Calculated properties

compound & space group & method & result \\
\hline
CoPd₂PtNi₄ & P4/mmm, tetragonal & PBEsol+DMFT & maximum PM-phase persistent d-shell moment 1.744 Bohr magnetons; max. d-shell μ_inst 1.935 Bohr magnetons \\
LaZnSi & P6̄m2, hexagonal & LDA & heat of formation -0.65 eV/atom \\